Relaxed structures from a DFT study of interstitial O at the C core of the basal 90° Shockley partial in SiC (P63mc)

They can include metastable forms and reference structures, such as a clean host or a free molecule. Learned potentials proposed many of the starting structures, and made any amorphous part.

The defect in the dipole's cell (C448OSi448), relaxed in r2SCAN:
897
Lattice="19.5527 -20.1928 -1.5565 17.7566 20.1928 1.5522 0 0 12.3107" pbc="T T T"
Si 8.991 -2.342 -0.167
C 17.577 -17.966 -0.018
Si 19.368 -17.342 -0.015
C 19.455 -15.449 -0.016
Si 15.939 -14.797 -0.014
Si 21.244 -14.823 -0.019
C 15.971 -12.906 -0.013
C 21.284 -12.92 -0.019
Si 14.207 -12.278 -0.011
Si 19.513 -12.288 -0.015
Si 24.855 -12.31 -0.027
C 14.207 -10.405 -0.01
C 19.522 -10.396 -0.013
C 24.866 -10.397 -0.019
Si 12.432 -9.796 -0.011
Si 17.744 -9.766 -0.01
Si 23.085 -9.755 -0.015
Si 28.434 -9.759 -0.02
C 12.417 -7.924 -0.015
C 17.722 -7.874 -0.007
C 23.077 -7.844 -0.011
C 28.443 -7.83 -0.012
Si 8.884 -7.348 -0.023
Si 14.175 -7.285 -0.007
Si 19.492 -7.241 -0.008
Si 24.859 -7.198 -0.011
Si 30.235 -7.205 -0.02
C 8.89 -5.491 -0.044
C 14.134 -5.407 -0.002
C 19.438 -5.351 -0.006
C 24.83 -5.285 -0.004
C 30.261 -5.288 -0.023
Si 10.648 -4.883 -0.01
Si 5.407 -4.811 -0.019
Si 15.878 -4.749 -0.002
Si 21.203 -4.706 -0.008
Si 32.081 -4.689 -0.013
Si 26.619 -4.618 0.03
C 10.655 -3.049 -0.003
C 5.491 -2.93 -0.017
C 15.775 -2.858 0.005
C 21.087 -2.811 -0.01
C 32.162 -2.784 -0.019
Si 13.991 -2.255 0.01
Si 3.783 -2.238 0.004
Si 19.267 -2.198 -0.003
Si 24.642 -2.116 0.012
Si 30.374 -2.108 -0.03
C 13.784 -0.369 0.034
C 4.003 -0.342 0.038
C 19.057 -0.313 0
C 36.006 -0.304 -0.01
C 26.564 -2.684 0.091
Si 11.993 0.224 0.071
Si 5.835 0.259 0.067
Si 27.169 0.536 0.371
Si 9.397 0.333 1.006
C 9.026 2.211 1.323
C 8.099 -2.965 1.42
Si 25.078 0.534 1.404
C 20.228 -17.98 1.527
Si 22.037 -17.362 1.527
C 22.119 -15.465 1.521
C 16.806 -15.433 1.524
Si 18.584 -14.809 1.522
Si 23.92 -14.85 1.511
C 13.327 -12.884 1.528
C 18.624 -12.913 1.523
C 23.954 -12.938 1.514
Si 16.858 -12.283 1.525
Si 22.18 -12.295 1.519
C 11.55 -10.413 1.53
C 16.861 -10.399 1.527
C 22.192 -10.394 1.523
C 27.541 -10.407 1.518
Si 9.774 -9.811 1.528
Si 15.086 -9.779 1.529
Si 20.41 -9.762 1.526
Si 25.762 -9.754 1.52
C 9.767 -7.944 1.519
C 15.065 -7.895 1.531
C 20.392 -7.862 1.53
C 25.763 -7.831 1.527
Si 11.536 -7.338 1.528
Si 16.826 -7.258 1.532
Si 22.169 -7.226 1.529
Si 27.55 -7.187 1.532
C 11.518 -5.481 1.53
C 6.265 -5.444 1.522
C 16.774 -5.372 1.536
C 22.12 -5.331 1.531
C 27.557 -5.267 1.545
Si 8.034 -4.859 1.472
Si 13.245 -4.788 1.535
Si 18.528 -4.726 1.534
Si 23.893 -4.676 1.533
Si 29.385 -4.656 1.531
C 2.889 -2.869 1.541
C 13.162 -2.893 1.546
C 18.412 -2.833 1.536
C 23.776 -2.781 1.535
C 29.454 -2.759 1.532
Si 6.365 -2.337 1.52
Si 11.383 -2.313 1.535
Si 16.61 -2.217 1.546
Si 21.939 -2.175 1.533
Si 33.116 -2.174 1.525
C 1.333 -0.317 1.545
C 21.693 -0.293 1.531
C 33.358 -0.281 1.498
Si 19.894 0.328 1.542
Si 35.158 0.336 1.52
Si 29.925 0.394 1.523
C 3.346 2.194 1.538
C 14.385 2.178 1.547
C 19.726 2.22 1.542
Si 5.173 2.804 1.529
Si 10.779 2.806 1.489
Si 16.156 2.822 1.545
Si 21.469 2.865 1.54
Si 31.857 2.893 1.542
C 5.247 4.703 1.522
C 10.709 4.694 1.522
C 16.07 4.713 1.54
C 21.397 4.749 1.545
C 31.921 4.779 1.542
Si 7.06 5.304 1.504
Si 12.481 5.333 1.535
Si 17.84 5.356 1.542
Si 28.426 5.456 1.549
C 7.079 7.231 1.521
C 12.452 7.239 1.536
C 17.8 7.251 1.543
C 23.119 7.282 1.549
C 28.426 7.32 1.545
Si 10.657 7.857 1.533
Si 16.015 7.871 1.541
Si 21.343 7.887 1.546
C 10.66 9.775 1.538
C 16.008 9.766 1.542
C 21.33 9.766 1.545
C 26.644 9.775 1.544
Si 14.231 10.404 1.541
Si 19.559 10.396 1.544
Si 24.869 10.384 1.544
C 14.253 12.31 1.544
C 19.573 12.287 1.545
C 24.868 12.253 1.541
Si 16.041 12.93 1.545
Si 21.348 12.899 1.544
C 16.096 14.824 1.548
C 21.39 14.781 1.545
Si 17.892 15.45 1.548
Si 16.254 17.994 1.549
Si 27.661 -2.093 1.606
C 6.587 -0.481 1.643
C 11.084 -0.418 1.582
C 16.39 -0.331 1.561
Si 3.137 0.303 1.56
Si 14.566 0.285 1.587
C 30.082 2.287 1.557
C 24.91 2.386 1.552
Si 26.662 2.99 1.602
C 26.665 4.845 1.575
Si 23.147 5.403 1.552
Si 26.651 7.914 1.551
C 18.004 17.346 1.553
C 28.155 -0.24 1.737
C 7.974 -0.065 2.064
Si 7.95 2.64 2.923
Si 24.858 -12.313 3.05
C 8.887 -5.478 3.04
Si 8.887 -2.596 3.031
Si 24.683 -2.12 3.044
C 24.41 -0.237 3.001
C 30.818 -0.25 3.013
Si 22.554 0.36 3.049
Si 32.561 0.36 3.05
C 6.052 2.143 3.047
C 7.961 4.616 3.013
C 17.572 -17.965 3.062
Si 19.364 -17.341 3.063
C 19.451 -15.448 3.061
Si 15.95 -14.783 3.064
Si 21.241 -14.822 3.058
C 15.978 -12.899 3.065
C 21.282 -12.92 3.058
Si 14.21 -12.28 3.069
Si 19.512 -12.288 3.062
C 14.209 -10.407 3.069
C 19.521 -10.396 3.065
C 24.869 -10.399 3.059
Si 12.435 -9.801 3.069
Si 17.743 -9.768 3.067
Si 23.086 -9.757 3.062
Si 28.434 -9.759 3.059
C 12.421 -7.933 3.066
C 17.721 -7.875 3.07
C 23.078 -7.845 3.066
C 28.443 -7.83 3.071
Si 8.885 -7.346 3.054
Si 14.175 -7.287 3.069
Si 19.49 -7.242 3.069
Si 24.86 -7.199 3.066
Si 30.235 -7.205 3.073
C 14.134 -5.408 3.071
C 19.436 -5.353 3.072
C 24.832 -5.289 3.068
C 30.263 -5.288 3.082
Si 10.657 -4.884 3.068
Si 5.413 -4.814 3.071
Si 15.875 -4.747 3.075
Si 21.2 -4.708 3.07
Si 32.088 -4.697 3.072
Si 26.622 -4.621 3.074
C 10.64 -3.015 3.084
C 5.503 -2.932 3.074
C 15.767 -2.853 3.081
C 21.08 -2.816 3.071
C 32.182 -2.802 3.076
C 26.572 -2.688 3.077
Si 3.783 -2.242 3.082
Si 13.974 -2.248 3.091
Si 19.264 -2.199 3.075
Si 30.412 -2.112 3.068
O 8.686 -0.932 3.119
C 13.676 -0.367 3.138
C 3.952 -0.348 3.109
C 19.045 -0.315 3.074
C 35.996 -0.302 3.072
Si 0.497 0.321 3.089
Si 5.746 0.262 3.119
Si 17.245 0.311 3.087
C 11.66 2.128 3.072
C 17.071 2.204 3.081
C 22.355 2.246 3.081
C 32.709 2.254 3.074
C 27.526 2.376 3.148
Si 13.453 2.784 3.085
Si 18.826 2.843 3.079
Si 24.071 2.929 3.102
Si 34.484 2.87 3.073
Si 29.276 2.997 3.092
C 13.381 4.684 3.076
C 18.742 4.73 3.08
C 24.031 4.8 3.102
C 29.3 4.85 3.083
Si 9.757 5.277 3.056
Si 15.16 5.336 3.081
Si 20.501 5.373 3.083
Si 25.783 5.443 3.108
Si 31.07 5.434 3.081
C 9.759 7.21 3.069
C 15.125 7.24 3.08
C 20.464 7.262 3.083
C 25.77 7.31 3.093
Si 7.979 7.863 3.063
Si 13.337 7.865 3.079
Si 18.684 7.878 3.082
Si 23.994 7.903 3.088
Si 29.311 7.916 3.084
C 13.334 9.771 3.081
C 18.673 9.766 3.082
C 23.985 9.77 3.083
Si 11.554 10.421 3.078
Si 16.9 10.4 3.081
Si 22.213 10.392 3.083
C 11.57 12.345 3.082
C 16.92 12.298 3.083
C 22.221 12.275 3.083
Si 18.701 12.919 3.084
Si 23.995 12.873 3.078
Si 13.367 12.952 3.082
C 18.755 14.808 3.086
C 13.412 14.852 3.083
Si 20.54 15.429 3.086
Si 15.222 15.467 3.086
C 15.327 17.365 3.086
Si 18.909 17.98 3.092
Si 11.78 0.223 3.179
Si 27.875 0.563 3.443
Si 8.353 0.191 4.389
Si 29.968 0.539 4.471
C 8.82 2.049 4.484
C 20.227 -17.978 4.601
Si 22.034 -17.358 4.6
C 22.118 -15.462 4.594
C 16.804 -15.435 4.603
Si 18.583 -14.81 4.601
Si 23.92 -14.847 4.584
C 13.324 -12.892 4.607
C 18.623 -12.913 4.602
C 23.953 -12.937 4.588
Si 16.858 -12.282 4.605
Si 22.179 -12.294 4.596
C 11.552 -10.414 4.608
C 16.861 -10.399 4.607
C 22.192 -10.394 4.601
C 27.54 -10.409 4.594
Si 9.775 -9.815 4.604
Si 15.086 -9.777 4.608
Si 20.41 -9.761 4.604
Si 25.762 -9.753 4.598
C 9.768 -7.951 4.594
C 15.064 -7.893 4.609
C 20.394 -7.86 4.607
C 25.762 -7.829 4.605
Si 11.536 -7.342 4.604
Si 16.825 -7.257 4.609
Si 22.171 -7.223 4.606
Si 27.545 -7.178 4.61
C 6.251 -5.478 4.606
C 11.521 -5.484 4.607
C 16.773 -5.372 4.613
C 22.126 -5.325 4.608
C 27.535 -5.243 4.623
Si 8.017 -4.917 4.603
Si 13.256 -4.804 4.616
Si 18.527 -4.726 4.611
Si 23.904 -4.669 4.606
Si 29.339 -4.604 4.607
C 8.054 -3.075 4.576
C 2.89 -2.867 4.621
C 13.19 -2.921 4.628
C 18.411 -2.834 4.614
C 23.81 -2.766 4.598
C 29.336 -2.631 4.604
Si 6.382 -2.309 4.613
Si 16.61 -2.217 4.619
Si 21.95 -2.173 4.603
Si 33.127 -2.175 4.607
C 1.35 -0.317 4.638
C 16.399 -0.332 4.623
C 21.693 -0.293 4.58
C 33.358 -0.283 4.604
Si 14.585 0.286 4.638
Si 19.892 0.328 4.602
Si 35.155 0.337 4.614
Si 25.118 0.386 4.6
C 3.363 2.19 4.626
C 14.398 2.18 4.619
C 19.721 2.22 4.616
C 24.958 2.284 4.633
C 30.14 2.389 4.62
Si 10.689 2.685 4.59
Si 5.2 2.788 4.608
Si 16.162 2.824 4.619
Si 21.463 2.865 4.617
Si 31.891 2.935 4.616
C 10.658 4.619 4.602
C 5.256 4.69 4.604
C 16.074 4.714 4.618
C 21.394 4.75 4.621
C 31.941 4.807 4.617
Si 7.071 5.283 4.566
Si 12.454 5.296 4.611
Si 17.842 5.356 4.619
Si 23.141 5.415 4.628
Si 28.426 5.445 4.632
C 7.082 7.218 4.595
C 12.438 7.217 4.613
C 17.801 7.252 4.62
C 23.115 7.29 4.626
C 28.427 7.313 4.625
Si 10.653 7.855 4.608
Si 16.016 7.871 4.619
Si 21.34 7.89 4.622
Si 26.652 7.911 4.629
C 10.659 9.774 4.614
C 16.009 9.766 4.62
C 21.328 9.767 4.621
C 26.645 9.772 4.621
Si 14.231 10.406 4.619
Si 19.558 10.397 4.621
Si 24.87 10.382 4.621
C 14.252 12.313 4.621
C 19.573 12.287 4.622
C 24.869 12.254 4.617
Si 16.041 12.931 4.622
Si 21.348 12.899 4.622
C 16.096 14.825 4.624
C 21.392 14.781 4.624
Si 17.892 15.451 4.626
C 18.002 17.349 4.63
Si 16.251 17.994 4.627
Si 11.425 -2.377 4.656
Si 27.38 -2.065 4.673
C 6.592 -0.407 4.657
Si 3.167 0.299 4.659
Si 26.668 2.971 4.676
C 26.663 4.832 4.65
C 26.893 -0.233 4.798
C 11.005 -0.547 4.857
C 9.464 -0.561 5.624
Si 8.978 -2.401 6.03
C 17.576 -17.965 6.137
Si 19.367 -17.341 6.139
C 19.453 -15.448 6.139
Si 15.939 -14.797 6.142
Si 21.242 -14.822 6.135
C 15.972 -12.907 6.143
C 21.283 -12.919 6.136
Si 14.208 -12.279 6.145
Si 19.513 -12.288 6.14
Si 24.853 -12.308 6.126
C 14.207 -10.406 6.146
C 19.522 -10.396 6.142
C 24.866 -10.396 6.136
Si 12.432 -9.799 6.149
Si 17.744 -9.766 6.145
Si 23.085 -9.755 6.139
Si 28.434 -9.759 6.134
C 12.417 -7.927 6.15
C 17.722 -7.873 6.147
C 23.077 -7.844 6.144
C 28.443 -7.83 6.143
Si 8.888 -7.372 6.138
Si 19.491 -7.241 6.146
Si 24.859 -7.198 6.144
Si 30.235 -7.205 6.135
C 8.898 -5.53 6.124
C 19.438 -5.351 6.149
C 30.261 -5.288 6.132
Si 5.407 -4.818 6.142
Si 21.203 -4.706 6.146
Si 32.081 -4.689 6.142
C 5.491 -2.931 6.139
C 21.086 -2.811 6.144
C 32.162 -2.784 6.137
Si 30.374 -2.108 6.125
C 24.233 -0.262 6.104
C 36.006 -0.304 6.146
C 30.64 -0.217 6.078
Si 22.489 0.35 6.129
Si 32.493 0.37 6.122
C 11.692 2.117 6.136
Si 7.961 2.715 6.073
C 7.961 4.638 6.11
Si 9.761 5.281 6.135
C 9.76 7.21 6.146
Si 7.979 7.862 6.136
Si 14.175 -7.287 6.151
C 14.136 -5.41 6.157
C 24.83 -5.285 6.151
Si 10.651 -4.903 6.155
Si 15.879 -4.75 6.155
Si 26.619 -4.618 6.185
C 10.659 -3.071 6.171
C 15.779 -2.859 6.162
C 26.563 -2.684 6.246
Si 13.996 -2.255 6.169
Si 3.789 -2.239 6.163
Si 19.267 -2.198 6.15
Si 24.642 -2.116 6.167
C 13.784 -0.368 6.186
C 4.051 -0.347 6.214
C 19.055 -0.313 6.152
Si 11.988 0.223 6.233
Si 0.492 0.323 6.162
Si 17.241 0.311 6.164
C 6.1 2.139 6.164
C 17.069 2.203 6.161
C 22.346 2.245 6.152
C 32.697 2.256 6.153
C 27.514 2.353 6.227
Si 13.467 2.793 6.15
Si 18.826 2.84 6.158
Si 24.065 2.933 6.155
Si 29.268 2.945 6.175
Si 34.479 2.867 6.154
C 13.384 4.688 6.152
C 18.742 4.728 6.159
C 24.028 4.802 6.16
C 29.293 4.818 6.169
Si 15.161 5.338 6.154
Si 20.502 5.372 6.161
Si 25.783 5.441 6.182
Si 31.064 5.423 6.159
C 15.125 7.24 6.156
C 20.464 7.261 6.161
C 25.77 7.308 6.17
Si 13.335 7.86 6.152
Si 18.684 7.878 6.16
Si 23.994 7.901 6.165
Si 29.312 7.916 6.162
C 13.335 9.766 6.155
C 18.674 9.765 6.16
C 23.984 9.768 6.16
Si 11.556 10.415 6.154
Si 16.9 10.399 6.159
Si 22.21 10.386 6.161
C 11.575 12.333 6.16
C 16.92 12.298 6.161
C 22.215 12.264 6.16
Si 13.37 12.949 6.162
Si 18.7 12.918 6.161
Si 23.987 12.854 6.159
C 13.418 14.848 6.165
C 18.754 14.808 6.163
Si 20.539 15.43 6.165
Si 15.225 15.466 6.164
C 15.334 17.364 6.167
Si 18.911 17.98 6.173
Si 5.924 0.242 6.254
Si 27.169 0.536 6.526
Si 9.423 0.203 7.395
Si 8.03 -4.889 7.636
C 8.069 -3.042 7.554
Si 25.078 0.534 7.559
C 8.973 2.096 7.561
Si 7.056 5.309 7.647
C 20.227 -17.979 7.679
Si 22.036 -17.359 7.678
C 22.118 -15.463 7.673
C 16.806 -15.433 7.679
Si 18.584 -14.808 7.677
Si 23.918 -14.847 7.663
C 13.327 -12.885 7.684
C 18.624 -12.912 7.678
C 23.953 -12.935 7.667
Si 16.858 -12.283 7.681
Si 22.178 -12.294 7.674
C 11.551 -10.417 7.688
C 16.862 -10.399 7.683
C 22.191 -10.393 7.678
C 27.541 -10.405 7.671
Si 9.775 -9.815 7.688
Si 15.087 -9.779 7.685
Si 20.409 -9.762 7.681
Si 25.761 -9.752 7.675
C 9.77 -7.952 7.683
C 15.066 -7.896 7.687
C 20.392 -7.862 7.685
C 25.763 -7.83 7.682
Si 11.534 -7.333 7.693
Si 16.827 -7.258 7.688
Si 22.168 -7.225 7.683
Si 27.55 -7.187 7.687
C 6.256 -5.462 7.679
C 11.515 -5.472 7.701
C 16.776 -5.373 7.691
C 22.119 -5.33 7.686
C 27.557 -5.267 7.7
Si 13.247 -4.791 7.695
Si 18.53 -4.727 7.689
Si 23.893 -4.676 7.688
Si 29.385 -4.656 7.686
C 2.888 -2.872 7.694
C 13.175 -2.9 7.708
C 18.416 -2.834 7.691
C 23.775 -2.781 7.69
C 29.454 -2.759 7.687
Si 6.371 -2.362 7.685
Si 11.405 -2.312 7.7
Si 16.616 -2.217 7.7
Si 21.939 -2.175 7.688
Si 33.115 -2.174 7.68
C 1.34 -0.317 7.698
C 16.397 -0.332 7.713
C 21.692 -0.293 7.686
C 33.356 -0.281 7.653
Si 3.148 0.303 7.711
Si 14.578 0.286 7.738
Si 19.893 0.328 7.695
Si 35.156 0.336 7.675
Si 29.924 0.393 7.678
C 3.35 2.195 7.694
C 14.386 2.178 7.702
C 19.726 2.22 7.696
C 30.082 2.287 7.713
C 24.91 2.386 7.707
Si 5.181 2.798 7.681
Si 10.757 2.759 7.664
Si 16.156 2.822 7.699
Si 21.469 2.864 7.695
Si 31.857 2.893 7.697
C 5.248 4.699 7.677
C 10.69 4.661 7.679
C 16.07 4.713 7.696
C 21.397 4.749 7.701
C 26.665 4.845 7.73
C 31.921 4.778 7.697
Si 12.472 5.317 7.69
Si 17.84 5.355 7.697
Si 23.147 5.402 7.707
Si 28.426 5.455 7.704
C 7.078 7.231 7.671
C 12.445 7.228 7.692
C 17.8 7.251 7.698
C 23.12 7.281 7.705
C 28.427 7.319 7.7
Si 10.655 7.855 7.687
Si 16.014 7.87 7.696
Si 21.342 7.886 7.701
Si 26.652 7.912 7.707
C 10.659 9.774 7.692
C 16.008 9.765 7.697
C 21.329 9.763 7.7
C 26.645 9.773 7.7
Si 14.23 10.403 7.696
Si 19.559 10.395 7.699
Si 24.868 10.377 7.7
C 24.867 12.244 7.697
C 14.253 12.309 7.7
C 19.572 12.286 7.7
Si 16.041 12.93 7.7
Si 21.347 12.896 7.7
C 16.096 14.824 7.703
C 21.388 14.778 7.701
Si 17.891 15.449 7.704
C 18.003 17.345 7.708
Si 16.254 17.994 7.705
Si 27.661 -2.093 7.762
C 11.175 -0.422 7.769
Si 26.662 2.99 7.758
C 6.742 -0.525 7.893
C 28.154 -0.24 7.892
C 8.264 -0.527 8.625
Si 8.807 -2.353 9.087
Si 7.939 2.732 9.104
C 17.572 -17.965 9.216
Si 19.364 -17.341 9.217
C 19.452 -15.448 9.216
Si 15.95 -14.783 9.22
Si 21.241 -14.821 9.213
C 15.978 -12.899 9.221
C 21.283 -12.919 9.213
Si 14.21 -12.28 9.224
Si 19.512 -12.288 9.218
Si 24.854 -12.306 9.204
C 14.209 -10.407 9.225
C 19.521 -10.396 9.221
C 24.867 -10.395 9.213
Si 12.434 -9.799 9.226
Si 17.744 -9.768 9.223
Si 23.085 -9.754 9.217
Si 28.433 -9.758 9.215
C 12.422 -7.931 9.225
C 17.722 -7.875 9.226
C 23.077 -7.844 9.222
C 28.443 -7.829 9.226
Si 8.884 -7.343 9.214
Si 14.177 -7.287 9.225
Si 19.491 -7.242 9.225
Si 24.859 -7.199 9.221
Si 30.235 -7.205 9.228
C 8.881 -5.482 9.196
C 14.138 -5.41 9.228
C 19.437 -5.353 9.228
C 24.832 -5.289 9.223
C 30.263 -5.288 9.237
Si 5.409 -4.819 9.226
Si 10.62 -4.834 9.218
Si 15.879 -4.748 9.231
Si 21.201 -4.708 9.226
Si 32.088 -4.697 9.228
Si 26.622 -4.621 9.229
C 5.495 -2.941 9.232
C 10.575 -2.94 9.225
C 15.777 -2.855 9.237
C 21.081 -2.816 9.227
C 32.182 -2.802 9.232
C 26.571 -2.688 9.233
Si 3.782 -2.248 9.233
Si 13.99 -2.248 9.247
Si 19.266 -2.2 9.231
Si 24.682 -2.12 9.199
Si 30.412 -2.112 9.224
C 19.047 -0.316 9.229
C 35.993 -0.302 9.224
C 24.409 -0.237 9.156
C 30.818 -0.25 9.169
Si 0.493 0.322 9.238
Si 17.249 0.311 9.242
Si 22.553 0.359 9.205
Si 32.561 0.36 9.205
C 6.065 2.135 9.204
C 11.67 2.123 9.235
C 17.073 2.204 9.236
C 22.354 2.246 9.237
C 32.709 2.254 9.23
Si 13.458 2.786 9.242
Si 18.827 2.843 9.234
Si 34.483 2.87 9.228
Si 29.276 2.997 9.248
C 7.952 4.652 9.166
C 13.381 4.684 9.232
C 18.743 4.73 9.235
C 29.3 4.849 9.238
Si 9.759 5.283 9.211
Si 15.16 5.337 9.235
Si 20.502 5.373 9.238
Si 31.071 5.434 9.237
C 9.759 7.212 9.224
C 15.124 7.24 9.235
C 20.464 7.262 9.239
C 25.77 7.309 9.25
Si 7.978 7.867 9.215
Si 13.335 7.862 9.233
Si 18.685 7.878 9.237
Si 23.994 7.901 9.244
Si 29.312 7.913 9.241
C 13.333 9.769 9.235
C 18.673 9.765 9.237
C 23.984 9.767 9.24
Si 11.554 10.421 9.232
Si 16.9 10.399 9.236
Si 22.211 10.388 9.239
C 11.569 12.345 9.237
C 16.92 12.297 9.238
C 22.217 12.268 9.238
Si 18.7 12.917 9.239
Si 23.99 12.863 9.235
Si 13.367 12.952 9.237
C 18.753 14.807 9.242
C 13.412 14.852 9.238
Si 20.538 15.427 9.241
Si 15.222 15.467 9.241
C 15.326 17.365 9.241
Si 18.909 17.979 9.246
C 13.72 -0.365 9.297
C 3.965 -0.349 9.253
Si 5.76 0.243 9.28
Si 11.853 0.222 9.343
C 27.526 2.376 9.304
Si 24.07 2.928 9.257
C 24.031 4.8 9.257
Si 25.783 5.443 9.264
Si 27.874 0.563 9.598
Si 8.324 0.23 10.412
Si 29.968 0.539 10.627
C 8.789 2.097 10.629
C 22.118 -15.463 10.749
Si 23.919 -14.845 10.741
C 23.954 -12.934 10.744
C 27.539 -10.407 10.75
C 11.511 -5.459 10.749
Si 8.022 -4.859 10.728
C 8.058 -2.994 10.684
C 21.693 -0.293 10.736
Si 10.685 2.69 10.743
Si 7.058 5.312 10.726
C 7.078 7.234 10.748
C 20.226 -17.979 10.754
Si 22.033 -17.358 10.754
C 16.804 -15.435 10.758
Si 18.584 -14.81 10.757
C 13.323 -12.891 10.763
C 18.624 -12.914 10.757
Si 16.858 -12.283 10.761
Si 22.179 -12.294 10.752
C 11.55 -10.414 10.763
C 16.862 -10.399 10.763
C 22.192 -10.393 10.756
Si 9.774 -9.81 10.761
Si 15.087 -9.777 10.763
Si 20.41 -9.761 10.759
Si 25.761 -9.752 10.754
C 9.767 -7.944 10.753
C 15.066 -7.893 10.765
C 20.394 -7.86 10.763
C 25.761 -7.828 10.76
Si 11.532 -7.325 10.754
Si 16.827 -7.257 10.765
Si 22.171 -7.222 10.762
Si 27.545 -7.178 10.765
C 6.26 -5.461 10.758
C 16.775 -5.372 10.769
C 22.126 -5.325 10.764
C 27.535 -5.243 10.779
Si 13.254 -4.8 10.766
Si 18.529 -4.727 10.768
Si 23.904 -4.669 10.761
Si 29.339 -4.605 10.763
C 2.888 -2.867 10.773
C 13.19 -2.921 10.773
C 18.414 -2.834 10.771
C 23.81 -2.766 10.754
C 29.336 -2.63 10.759
Si 11.428 -2.364 10.784
Si 6.372 -2.292 10.767
Si 16.615 -2.218 10.777
Si 21.95 -2.173 10.759
Si 33.127 -2.175 10.762
Si 27.379 -2.065 10.828
C 6.582 -0.395 10.829
C 1.341 -0.317 10.782
C 16.409 -0.332 10.784
C 33.358 -0.283 10.759
Si 3.151 0.302 10.8
Si 14.602 0.288 10.8
Si 19.892 0.327 10.758
Si 35.155 0.337 10.768
Si 25.118 0.386 10.755
C 3.36 2.192 10.775
C 14.405 2.181 10.775
C 19.721 2.22 10.772
C 24.957 2.284 10.788
C 30.14 2.389 10.776
Si 5.196 2.793 10.763
Si 16.166 2.826 10.774
Si 21.463 2.864 10.773
Si 31.891 2.935 10.771
Si 26.668 2.971 10.831
C 10.656 4.624 10.759
C 5.252 4.696 10.754
C 16.076 4.715 10.773
C 21.394 4.75 10.777
C 26.662 4.832 10.806
C 31.941 4.807 10.773
Si 12.455 5.299 10.768
Si 17.843 5.357 10.774
Si 23.141 5.415 10.784
Si 28.426 5.445 10.788
C 12.438 7.219 10.77
C 17.802 7.252 10.775
C 23.115 7.29 10.782
C 28.426 7.312 10.781
Si 10.654 7.859 10.764
Si 16.016 7.872 10.773
Si 21.34 7.89 10.779
Si 26.652 7.911 10.786
C 10.659 9.776 10.769
C 16.009 9.766 10.774
C 21.328 9.766 10.778
C 26.645 9.771 10.779
Si 14.231 10.407 10.773
Si 19.558 10.396 10.777
Si 24.87 10.382 10.777
C 14.252 12.313 10.775
C 19.572 12.286 10.778
C 24.869 12.252 10.773
Si 16.041 12.931 10.777
Si 21.347 12.897 10.777
C 16.095 14.825 10.779
C 21.389 14.778 10.779
Si 17.891 15.451 10.78
C 18.001 17.348 10.784
Si 16.25 17.994 10.781
C 11.061 -0.529 10.962
C 26.893 -0.233 10.954
C 9.531 -0.524 11.573
C 30.64 -0.217 12.233
Si 7.951 2.767 12.204
C 24.233 -0.262 12.259
Si 0.492 0.323 12.315
Si 17.243 0.311 12.325
Si 22.489 0.35 12.285
Si 32.495 0.37 12.278
C 11.702 2.122 12.285
C 6.088 2.152 12.316
C 17.07 2.204 12.318
C 22.346 2.245 12.308
C 32.697 2.255 12.308
Si 13.474 2.796 12.302
Si 18.827 2.841 12.314
Si 24.065 2.933 12.311
Si 29.268 2.945 12.331
Si 34.48 2.867 12.31
C 7.95 4.674 12.258
C 13.387 4.691 12.307
C 18.743 4.729 12.314
C 24.028 4.802 12.315
C 29.293 4.818 12.324
Si 9.761 5.294 12.292
Si 15.164 5.34 12.309
Si 20.502 5.372 12.316
Si 25.782 5.441 12.338
Si 31.064 5.423 12.314
C 9.761 7.219 12.3
C 15.127 7.242 12.311
C 20.464 7.262 12.317
C 25.769 7.308 12.326
Si 7.978 7.866 12.295
Si 13.338 7.865 12.307
Si 18.684 7.878 12.315
Si 23.994 7.902 12.321
Si 29.311 7.917 12.317
C 13.336 9.769 12.309
C 18.673 9.765 12.316
C 23.985 9.77 12.317
Si 11.556 10.416 12.31
Si 16.899 10.4 12.314
Si 22.212 10.39 12.316
C 11.575 12.334 12.315
C 16.919 12.298 12.316
C 22.219 12.27 12.316
Si 13.37 12.949 12.317
Si 18.7 12.918 12.317
Si 23.993 12.866 12.312
C 13.418 14.848 12.321
C 18.753 14.808 12.319
Si 20.538 15.429 12.319
Si 15.225 15.466 12.32
C 15.334 17.364 12.322
Si 18.908 17.98 12.325
C 27.514 2.353 12.383
